Calculated properties

r2SCAN+rVV10 gives a neutral vacancy on the F sublattice (V(F)) (site 1 of 3) in Ruddlesden-Popper K3Ni2F7 (24-atom cell) (remark: not the ground state) a calculated widest band gap in the vicinity of the Fermi level of 1.108 eV and a calculated ε(lowest unoccupied) − ε(highest occupied) of 0.750 eV.

GGA-PBEsol gives a neutral Mo-on-Pt antisite defect (Mo(Pt)) (next to 4 Mg and 8 Pt) in MgMoPt6 (space group P4/mmm, tetragonal) (32-atom cell) a N(E) within ~0.4 eV of E_F of 0.803 states/eV per atom.

rev-vdW-DF2 gives Hf3Te2Se4 (space group Pm, monoclinic) a cell volume per atom of 27.0 Å3/atom.

r2SCAN+SOC predicts that the (010) surface of PtAuAg2 (space group C2/m) (8.5 Å film) (remark: doubtful) has a N(E) within ~0.2 eV of E_F of 0.391 states/eV per atom.